- CaBi2O4 (C2/m, monoclinic): perturbation theory (r2SCAN) ε∞ (AMSET input) 4.7
- 1T-ZrTe2: r2SCAN+rVV10 crystal density 6.20 g/cm3, energy relative to competing phases -72 meV/atom, crystal binding energy relative to isolated atoms 4.72 eV per atom, density of states at the Fermi energy 0.20 per eV per atom [expt.: density 6.38 g/cm³, cohesive energy 4.58 eV per atom (heats of formation)]
- CeOs2Si2 (I4/mmm, tetragonal), spin-unpolarized: r²SCAN crystal density 11.23 g/cm3, crystal binding energy relative to isolated atoms 6.67 eV per atom, density of states at the Fermi energy 0.954 per eV per atom
- Ba4CaTi5O15 (P4/mmm, tetragonal): r²SCAN total magnetic moment per atom 0.00 μB per atom
- Ra2CrNbO6 (P63/mmc, hexagonal): r2SCAN+U highest magnetic moment on any atom 2.35 μB, saturation magnetization 0.00 T, energy by which FM order is favored over the best competing order -51 meV per magnetic atom
- SrBi2Te4 (R-3m), (0001) surface: GGA-PBEsol ionization potential (IP) 5.65 eV
- KMg5Ga3 (Cmcm, orthorhombic): r²SCAN modulus of rigidity 16 GPa, tensile modulus 42 GPa
- Bi6IrO12 (R-3, rhombohedral): r²SCAN highest magnetic moment on any atom 1.02 μB, saturation magnetization 0.00 T, energy by which FM order is favored over the best competing order -82 meV per magnetic atom
- Cu2BS3 (Cmc21): r²SCAN modulus of rigidity 36 GPa, tensile modulus 97 GPa
- Y3Mg2CrS8 (R-3m): HSE calculated Eg (direct) 2.47 eV
- Hg3SeS2 (Cc): r²SCAN electron-phonon coupling strength calculated with r2SCAN at a hole concentration of 0.1 per atom 0.21, r2SCAN ωln for hole doping of 0.1 per atom 6.3 meV, r2SCAN superconducting transition temperature from anisotropic theory with 0.1 holes per atom 0.0 K, r2SCAN superconducting transition temperature at a doping of 0.1 holes per atom 0.0 K
- K4U5O15(TeO3)2 (P-1, triclinic): r²SCAN incompressibility 36 GPa